Calculated properties

Bi$_{8}$La$_{10}$O$_{27}$ (P1) | DFT-r2SCAN | C$_{45}$ 0.0 GPa | C$_{46}$ -0.2 GPa | C$_{56}$ -1.5 GPa
Au$_{3}$CuBa$_{8}$ (R$\bar{3}$m) | r²SCAN+rVV10 | C$_{11}$ 24.4 GPa | C$_{12}$ 9.8 GPa | C$_{13}$ 7.6 GPa | C$_{33}$ 16.8 GPa | C$_{44}$ 5.2 GPa | C$_{14}$ 0.9 GPa
Cu$_{2}$Ta$_{3}$N (P4$_{1}$32) | DFT-r2SCAN | C$_{11}$ 375 GPa | C$_{12}$ 168 GPa | C$_{44}$ 129 GPa
ZnBa$_{2}$SbAs (P2$_{1}$/m) | r²SCAN+rVV10 | C$_{44}$ 26.1 GPa | C$_{55}$ 10.9 GPa | C$_{66}$ 16.6 GPa | C$_{15}$ 4.0 GPa | C$_{25}$ -2.2 GPa | C$_{35}$ 2.3 GPa
AgFeF5 (C2/c) | r²SCAN+U | C$_{46}$ -6.4 GPa
CaSnTeO6 (P312) | DFT-r2SCAN | C$_{11}$ 253 GPa | C$_{12}$ 118 GPa | C$_{13}$ 55.8 GPa | C$_{33}$ 112 GPa | C$_{44}$ 46.1 GPa | C$_{15}$ -10.3 GPa
Ti5NbAl6 (Immm) | DFT-r2SCAN | C$_{44}$ 124 GPa | C$_{55}$ 89.6 GPa | C$_{66}$ 125 GPa
WFeNdNaO$_{6}$ (P2$_{1}$) | r²SCAN+U | C$_{44}$ 48.8 GPa | C$_{55}$ 54.0 GPa | C$_{66}$ 62.3 GPa | C$_{15}$ 15.7 GPa | C$_{25}$ -0.8 GPa | C$_{35}$ 8.5 GPa
BaCa2AgF8 (P-1) | DFT-r2SCAN | C$_{44}$ 26.0 GPa | C$_{55}$ 32.9 GPa | C$_{66}$ 21.3 GPa | C$_{14}$ 4.6 GPa | C$_{15}$ -5.2 GPa | C$_{16}$ 8.3 GPa
TiGe2O6 (C2/c) | DFT-r2SCAN | C$_{44}$ 50.7 GPa | C$_{55}$ 57.9 GPa | C$_{66}$ 65.4 GPa | C$_{15}$ 13.4 GPa | C$_{25}$ -4.1 GPa | C$_{35}$ -1.6 GPa
SnAg$_{4}$Sb (P4/mmm) | DFT-r2SCAN (remark: elastically unstable) | C$_{11}$ 65.4 GPa | C$_{12}$ 87.6 GPa | C$_{13}$ 64.0 GPa | C$_{33}$ 157 GPa | C$_{44}$ 22.1 GPa | C$_{66}$ 6.4 GPa
PtFe$_{2}$Ba$_{3}$O$_{9}$ (P6$_{3}$mc) | r²SCAN+U | C$_{11}$ 222 GPa | C$_{12}$ 84.5 GPa | C$_{13}$ 71.7 GPa | C$_{33}$ 246 GPa | C$_{44}$ 48.7 GPa
AgSe$_{2}$O$_{5}$ (C2/c) | r²SCAN+rVV10 | C$_{46}$ -0.9 GPa
BaPt4In6 (P-6m2) | DFT-r2SCAN | C$_{11}$ 156 GPa | C$_{12}$ 77.9 GPa | C$_{13}$ 83.4 GPa | C$_{33}$ 154 GPa | C$_{44}$ 43.7 GPa
ZrMgO$_{3}$ (R$\bar{3}$) | DFT-r2SCAN | C$_{11}$ 295 GPa | C$_{12}$ 138 GPa | C$_{13}$ 81.1 GPa | C$_{33}$ 234 GPa | C$_{44}$ 72.5 GPa | C$_{14}$ 11.9 GPa
CrAlTe$_{4}$ (P2/m) | r²SCAN+rVV10 | C$_{44}$ 21.4 GPa | C$_{55}$ 4.6 GPa | C$_{66}$ 2.4 GPa | C$_{15}$ 0.2 GPa | C$_{25}$ 0.8 GPa | C$_{35}$ -10.2 GPa